| Crystal | Space group | Case | Functional | Remark | Result |
|---|---|---|---|---|---|
| CdSiP2 chalcopyrite | - | positive charge carriers (holes) | HSE06 with spin–orbit coupling | - | S at carrier concentration 1e+18 cm⁻³ and T = 900 K 729 μV/K; S at carrier concentration 1e+19 cm⁻³ and T = 900 K 531 μV/K; S at carrier concentration 1e+20 cm⁻³ and T = 900 K 340 μV/K; S at carrier concentration 1e+21 cm⁻³ and T = 900 K 166 μV/K |
| Tb7MnBr12 | R-3, #148 | - | r2SCAN+rVV10 | without LO-TO splitting | highest-frequency Γ mode without LO–TO splitting 222 cm⁻¹ |
| Sn3TeSeS | P21/m, #11 | free carriers (electrons) | HSE06 with spin–orbit coupling | - | maximum power factor divided by relaxation time at room temperature with a Seebeck coefficient magnitude of at least 100 μV/K 3.4 ×10¹⁰ W/(m K² s); maximum power factor divided by relaxation time at 600 K with a Seebeck coefficient magnitude of at least 100 μV/K 9.3 ×10¹⁰ W/(m K² s); maximum power factor divided by relaxation time at 900 K with a Seebeck coefficient magnitude of at least 100 μV/K 24 ×10¹⁰ W/(m K² s) |
| Ti2FeNiSb2 | R3m, #160 | - | DFT (r2SCAN) | - | elastic constant C11 249 GPa; elastic constant C12 94.4 GPa; elastic constant C13 95.1 GPa; elastic constant C33 253 GPa; elastic constant C44 85.0 GPa; elastic constant C14 9.5 GPa |
| AuCrS2 | R-3m, #166 | - | PBEsol+U | - | position of the strongest infrared absorption band 367 cm⁻¹; integrated IR intensity (strongest peak) 336 km/mol; sum of infrared (IR) band intensities 368 km/mol; max. polar LO freq. 435 cm⁻¹ |
| GaV2O5 | C2/c, #15 | - | r2SCAN+U | - | average Ga vibrational frequency ωav 266 cm⁻¹; average V vibrational frequency ωav 276 cm⁻¹; average O vibrational frequency ωav 454 cm⁻¹ |
| Y(HCO2)3 | R3m | - | DFT (r2SCAN) | - | position of the strongest infrared absorption band 1601 cm⁻¹; integrated IR intensity (strongest peak) 3799 km/mol; sum of infrared (IR) band intensities 7238 km/mol; max. polar LO freq. 3068 cm⁻¹ |
| scheelite LuVO4 | - | positive charge carriers (holes) | HSE06 with spin–orbit coupling | - | S at carrier concentration 1e+18 cm⁻³ and T = 600 K 815 μV/K; S at carrier concentration 1e+19 cm⁻³ and T = 600 K 617 μV/K; S at carrier concentration 1e+20 cm⁻³ and T = 600 K 419 μV/K; S at carrier concentration 1e+21 cm⁻³ and T = 600 K 225 μV/K |
| TlAgSe | Pnma, #62 | positive charge carriers (holes) | r2SCAN with spin–orbit coupling | The undoped crystal's own electrons and holes change the coefficient by 10 μV/K or more up to 10¹⁸ per cm³ at 600 K and up to 10¹⁹ at 900 K, and the second set's often at heavier doping and lower temperature too. Those values, of which some even have their sign reversed, hang on the gap, and on giving electrons and holes the same relaxation time. r2SCAN usually makes a gap too narrow. HSE06 gives these bands a gap of 0.99 eV | S at carrier concentration 1e+18 cm⁻³ and T = 600 K 660 μV/K; S at carrier concentration 1e+19 cm⁻³ and T = 600 K 473 μV/K; S at carrier concentration 1e+20 cm⁻³ and T = 600 K 282 μV/K; S at carrier concentration 1e+21 cm⁻³ and T = 600 K 122 μV/K |
| HgSnSe | P3m1, #156 | - | r2SCAN+rVV10 | - | volume 27.5 A^3/atom |
| MgInF5 | C2/c, #15 | free carriers (electrons) | HSE06 with spin–orbit coupling | - | S at carrier concentration 1e+18 cm⁻³ and T = 900 K -565 μV/K; S at carrier concentration 1e+19 cm⁻³ and T = 900 K -368 μV/K; S at carrier concentration 1e+20 cm⁻³ and T = 900 K -181 μV/K |
| LiSmO2 | P21/c, #14 | - | DFT (r2SCAN) | - | εs 17.6 |